Within r2SCAN-L, InAs (P63/mmc, No. 194) is found to have a density of states N(E) averaged over approximately EF ± 0.2 eV of 0.392 states/eV per atom and an average band velocity magnitude at EF of 6.763 10⁵ m/s.
V11Co (Immm, No. 71) (ε_[001] = -2.4%, uniaxial) was studied in HSE, where its density of states N(E) averaged over approximately EF ± 0.4 eV equals 0.815 states/eV per atom, its elastic strain energy equals 3.971 meV atom⁻¹ and its uniaxial stress σ (positive in tension) equals -4.050 GPa.
BaSiOSe2 (P212121) was studied in GGA-PBEsol, where its Debye characteristic temperature from elastic data equals 212.9 K.
Y4Hf3Si3O18 (Cm, No. 8) (with the lattice vectors of Y4Hf3Ti3O18) was studied in r²SCAN (remark: doubtful), where its reciprocal of the direction-averaged inverse hole effective mass equals 2.147 mₑ.
BaPdO3 (P63/mmc, No. 194) was studied in GGA-PBEsol, where its average volume per atom equals 14.5 Å³/atom.
Within GGA-PBEsol, Ca2LaRuO6 (P-1, No. 2) is found to have an E_f of -2.43 eV/atom.
Within MACE-MPA-0 (machine-learned potential), NaAgMnTe2 (Cm, No. 8) is found to have an average volume per atom of 28.7 Å³/atom.
Pd2NiIn (P4/mmm, No. 123) (with the lattice vectors of Pd2AuIn) was studied in MACE-MPA-0 (machine-learned potential), where its shear modulus (VRH average) equals 37.10 GPa, its aggregate Young's modulus Y (VRH) equals 95.82 GPa, its single-crystal elastic constant C11 equals 119.1 GPa, its single-crystal elastic constant C12 equals 46.73 GPa, its single-crystal elastic constant C13 equals 63.50 GPa and its single-crystal elastic constant C33 equals 103.6 GPa.